formula & system & functional & remark & result \\
\hline
gas-phase reaction Ir(allyl)(chd) → Ir(allyl) + chd & chd: 1,3-cyclohexadiene & ωB97M(2)//PBE0-D3(BJ) & not checked against measurements & bond strength as the dissociation enthalpy at T = 298 K 344.3 kJ/mol \\
the gas-phase reaction Zr(NMe2)3(OCH2CF3) → Zr(NMe2)3 + OCH2CF3 & - & PBE0-D3(BJ) & not checked against measurements & bond strength as the dissociation enthalpy at T = 298 K 479.2 kJ/mol; reaction entropy at a temperature of 298 K and a pressure of 1 bar 183 J/(mol K) \\